Computed values

## platinum dialuminide (space group Fm-3m, cubic), Ar bound to the Pt vacancy, Ar coordinated by 8 Al
r2SCAN results
minimum Ar-Al distance: 3.09 Å
off-centre distance of argon from the closest ideal platinum site (vacated): 0.00 Å